DFT results

Ge2BiSbTe5 (Cm) by GGA-PBE (remark: doubtful: it includes the strain energy of another functional's geometry) -> mixing energy relative to Ge2Bi2Te5 and Ge2Sb2Te5 in the Cm structure 1.757 meV per atom